TiB (No. 62), Nb replacing Ti, 1-in-16 replacement
functional: SevenNet-0 (machine-learned potential)
substitutional energy: 0.14 eV

Mg₂GeSiO₆ (No. 146), Bi replacing Mg (site 2 of 2), 1-in-8 replacement
functional: PBEsol
substitutional energy: 8.27 eV

In₂SeS, Sb replacing Se in a sheet, 1-in-8 replacement
functional: SevenNet-l3i5+D3(BJ) (machine-learned potential)
substitutional energy: 1.30 eV

YSeH (No. 187), Hf replacing Y, biaxially strained by +0.5% in the ordered crystal's own (0001) plane, 1 out of 8
functional: PBE
remark: doubtful
substitutional energy: 2.53 eV